1. matlockite-type ClNdO: hybrid DFT (HSE06) density 5.82 g/cm³, energy above competing phases -166 meV/atom
2. Na3Sc2V3O12 (Ia-3d): DFT (r2SCAN) density 3.37 g/cm³, energy above competing phases -47 meV/atom, cohesive energy 5.86 eV/atom
3. N16O9WZr15 (No. 146): DFT (r2SCAN) density 6.11 g/cm³
4. W2Pt4Cu intermetallic (No. 139): DFT (r2SCAN) density 19.45 g/cm³, energy above competing phases 22 meV/atom, cohesive energy 6.36 eV/atom, states at Fermi level 0.46 per eV per atom
5. X2-O5SiY2 (No. 15): DFT (r2SCAN) density 4.42 g/cm³, energy above competing phases -36 meV/atom, cohesive energy 7.03 eV/atom [experiment: density 4.44 g/cm³ (monoclinic C2/c, single crystal)]
6. C6CdTe4TlZr12 (No. 143): DFT (r2SCAN) density 7.54 g/cm³, energy above competing phases 45 meV/atom, cohesive energy 6.15 eV/atom, states at Fermi level 0.20 per eV per atom
7. holmium rhodium phosphide (HoRh2P2) (No. 139): DFT (r2SCAN) density 9.17 g/cm³, energy above competing phases 68 meV/atom, states at Fermi level 0.42 per eV per atom
8. thorium germanide (ThGe) (No. 194): DFT (r2SCAN) density 8.99 g/cm³, energy above competing phases 36 meV/atom, cohesive energy 5.78 eV/atom, states at Fermi level 0.23 per eV per atom [experiment: ThGe (Fm-3m): density 9.17 g/cm³ (theoretical)]
9. Ta4InB4 (Cmcm): DFT (r2SCAN) density 12.74 g/cm³, energy above competing phases 86 meV/atom, cohesive energy 7.25 eV/atom, states at Fermi level 0.29 per eV per atom
10. Ge4Lu7O20Rh (No. 1): DFT (r2SCAN) density 7.69 g/cm³, energy above competing phases 57 meV/atom, cohesive energy 6.25 eV/atom
11. Be2CaO5Si (No. 159): DFT (r2SCAN) density 3.30 g/cm³, cohesive energy 6.11 eV/atom
12. Ba4Fe3O32S8V (No. 2): r2SCAN+U density 3.89 g/cm³